DFT results

With HSE06 on r2SCAN geometries, we obtain for N-site-doped GaN (P63mc, [Se]/([Se]+[N]) = 2.78%, N_Se = 1.2×10²¹ cm⁻³) (periodic charge-neutral doping, pristine r2SCAN lattice constants, SOC not included) (remark: this method missed its lab check) a computed change in the band gap (undoped host with as many electrons in jellium) of -0.132 eV, a rise of the absorption edge (undoped host with as many electrons in jellium) of 1.437 eV, an optical effective mass (undoped host with as many electrons in jellium) of 0.436 m_e and a unscreened plasma energy (undoped host with as many electrons in jellium) of 1.96 eV.
With r2SCAN ΔSCF on r2SCAN+rVV10 geometries, we obtain for a Sn atom (in C4H12N2Sn, which has no bond to the surface; bonded to 2 N) of reacted Sn(NMe2)4 (split into C7H21N3Sn (with CH3 from the slab, with no bond to the surface) and C2H6N (on Si)) on CH3-capped (101) facet of SiO2 in the α-cristobalite phase with 4.9 Si–CH3 bonds per nm² (areal coverage of 0.61 per square nanometer) (remark: its lab check passed, but had no case like this; its calibration, in a metal, may not carry over; other products may be lower) a core-level Sn 3d5/2 binding energy (from the vacuum level of the adsorbate-free surface, calibrated to one measured line) of 490.15 eV.
With r2SCAN+rVV10//rev-vdW-DF2, we obtain for cyclo[C(CHCH3)CHCHCHCH] adsorbate on the Ni-terminated δ-Ni2Si(100) facet (axes b < a < c) (remark: the same calculation in rev-vdW-DF2 missed its lab check) an adsorption energy (negative if bound) of -2.99 eV and a formation energy (against CH4(g) and H2(g)) of 6.35 eV.
With HSE06 on r2SCAN geometries, we obtain for a Ga atom (bonded to 4 O; 3.33 Å from the defect) at an O vacancy holding one H (charge -1; as H on metal; the missing O was bonded to 1 In and 2 Zn; nearest metals Zn at 1.2 Å, In at 1.9 Å, Zn at 2.1 Å, Ga at 3.1 Å and Zn at 3.7 Å) in reduced-density amorphous InGaZnO4 (ρ = 5.53 g cm⁻³) (remark: such values missed their lab check; a learned potential made the glass; metals trap two of the electrons, and in HSE06 such forms are almost never as stable as charge +1; includes a lasting rearrangement of the glass; the sign means little, as η is near 1) a quadrupole coupling C_Q of ⁷¹Ga of -14.0 MHz.
With rev-vdW-DF2, we obtain for an adlayer of atomic Ir on Al/Ir-terminated IrAl(110) (1.02 nm² cell) (remark: lies above a mixture of thinner and denser layers in rev-vdW-DF2) a work function (3.9 per nm²) of 5.13 eV, a mean Bader charge per adsorbate (3.9 per nm²) of -0.73 e, a work function (5.9 per nm²) of 5.21 eV, a mean Bader charge per adsorbate (5.9 per nm²) of -0.58 e, a work function (7.8 per nm²) of 5.41 eV and a mean Bader charge per adsorbate (7.8 per nm²) of -0.52 e.
With rev-vdW-DF2//r2SCAN+rVV10, we obtain for the reaction O-H* + HfCp(NMe2)3 → O-Hf(C5H5)(NMe2)2* + HNMe2 (HfCp(NMe2)3 = (cyclopentadienyl)tris(dimethylamido)hafnium) at a full inhibitor layer of isopropanol (bound by iPrOH + OH* → C3H7O* + H2O; 5.0 per nm²), less one molecule per cell, on a-HfO2 with an OH site density of 6.7 sites/nm² (supercell area of 1.19 nm²) (remark: not checked against measurements; from a constrained structure, not a true saddle; one patch of a glass that a learned potential made) a transition-state energy (relative to the separated reactants) of 3.81 eV, an activation barrier (from the adsorbed state) of 4.44 eV and a shift of the transition-state energy by the inhibitor (inhibited less uninhibited surface, each at its best site) of 5.21 eV.
With DD-PBE0, we obtain for oxygen vacancy in amorphous indium–gallium–zinc oxide (In:Ga:Zn atomic ratio 1:3:6) (site average) (remark: a learned potential made the glass; not checked against measurements) a lowest single-hop barrier (charge +2, the vacancy moves) of 0.75 eV.
Calculations on the TiF4 + SiH4 → Ti(SiH3)F3 + HF silylation transition state in the gas phase (on the singlet potential energy surface) with ωB97X-D3(BJ) yield a magnitude of the imaginary frequency of 787 cm-1, a Ti-H distance (additional bond between the two reactants) of 1.96 Å, a Ti-H Mayer bond order (additional bond between the two reactants) of 0.17 and a total Hirshfeld charge on the first reactant's atoms of -0.12 e.
With r2SCAN+rVV10 + transition-state theory with a kT/h prefactor, we obtain for a regular Si-Si bond near the interface of SiO2 on Si(001) (model 2) (1.9 Å into the Si from interface 1, total charge 0, reaction: Si-Si + H2O → Si-OH + H-Si) (remark: one path at one site in one model; not checked against measurements) a log10 of the zero-point-corrected forward rate per second (at 125 °C) of -7.1, a log10 of the zero-point-corrected forward rate per second (at 400 °C) of 1.3, a log10 of the zero-point-corrected reverse rate per second (at 125 °C) of -13.8 and a log10 of the zero-point-corrected reverse rate per second (at 400 °C) of -2.6.
Calculations on the abstraction reaction HfF4 + CH3 → HfF3 + CH3F in the gas phase with ωB97M-V//ωB97X-D3(BJ) (remark: this method missed its lab check on activation energies; strong spin-orbit coupling is left out) yield an activation enthalpy at 298 K (from separated reactants, doublet path) of 212.6 kJ/mol.
Calculations on a C atom (bonded to 3 H and C; one of 4 alike) of intact adsorbed Hf(NEtMe)4 on bare (0001) surface of α-Al2O3 (areal coverage of 0.73 per square nanometer) with r2SCAN+rVV10 yield a bond length C-H of 1.09 Å, a bond length C-C of 1.53 Å and a height above the adsorbate-free surface's top heavy atom of 2.9 Å.
With r2SCAN+rVV10, we obtain for the reaction WCl5 → WCl5* (in which the surface's Si-N bond parts) on NH2/NH-terminated amorphous Si3N4 (4.3 NH2/nm², 4.3 NH/nm²) (supercell area of 1.16 nm²) (remark: this method missed its lab check on barriers; its edge-sharing tetrahedra may be unusually reactive; one patch of a glass that a learned potential made; the slab has a lower form) a transition-state energy (relative to the separated reactants) of -1.05 eV.